Computed values

Within Meep, on r²SCAN+U with the gap of HSE06, rhombohedral iron(III) fluoride is found to have a 248 nm extinction ratio as a wire-grid polarizer of 0.1 dB and a transmittance of the wire-grid polariser at a wavelength of 248 nm of 99 %.

Within Boltzmann equation in r²SCAN, LiCaN (lithium calcium nitride) [Pnma] is found to have a relative coherence contribution to the lattice thermal conductivity at room temperature (BTE, r2SCAN) of 5.00 %, an anisotropy factor κ<sub>lat</sub>(max)/κ<sub>lat</sub>(min) at room temperature from the BTE with the r2SCAN meta-GGA of 1.72, a worst-direction phonon thermal conductivity k<sub>ph</sub> at room temperature (Boltzmann transport, r2SCAN) of 6.91 W/m·K, an average frequency-normalised phonon linewidth at room temperature (Boltzmann transport, r2SCAN) of 2.00 % and a lattice thermal conductivity (κ<sub>xx</sub> + κ<sub>yy</sub> + κ<sub>zz</sub>)/3 at room temperature (r2SCAN, BTE) of 9.00 W/m·K.

KScH2As2O8 [C2/c] was studied in r²SCAN+rVV10, where its E<sub>form</sub> equals -1.95 eV/atom.

La<sub>4</sub>ZrN<sub>4</sub> (lanthanum zirconium nitride) [R-3m] was studied in r²SCAN, from the Fermi surface, where its ⟨ω<sub>p</sub>⟩ equals 3.47 eV.

Within HSE06, KAlSb<sub>4</sub> (potassium aluminum antimonide) [Pnma] is found to have a theoretical bandgap of 0.73 eV.

Within r2SCAN, TiCr<sub>2</sub>Po<sub>4</sub> [C2/m] (remark: with spin-orbit coupling) is found to have an energy above the convex hull of competing phases of 40 meV atom⁻¹.

Within Boltzmann equation in the hybrid HSE06, NiAsO4 [I41md] is found to have an off-diagonal fraction κ<sub>OD</sub>/κ<sub>L</sub> at room temperature from phonon Boltzmann transport at the HSE06 level of 5.51 % and a mean frequency-normalised phonon linewidth at room temperature from HSE06 Boltzmann transport of 2.96 %.

Within r2SCAN, SrAgGe (strontium silver germanide) [P-6m2] is found to have a mass density of 5.97 g/cc, an energy above the convex hull of competing phases of 31 meV atom⁻¹, a cohesive energy E<sub>c</sub> of 3.32 eV/atom and an electronic density of states at the Fermi level N(E<sub>F</sub>) of 0.36 per eV per atom.